Calculations on clean C54-TiSi2(001) with adsorbed Cr(CO)6 (coverage 0.64 per nm², intact) with optB88-vdW (remark: the thin slab distorts; the surface is metastable, as it has a lower form) yield a shortest bond from adsorbate O to surface Ti of 1.89 Å.